Q: What does HSE give for Y2CoMnO6 in R-3?
A: The magnetic moment is 0.40 μB per atom.

Q: What does r²SCAN give for MAX-phase Zr2InN?
A: The formation energy is -1.25 eV per atom.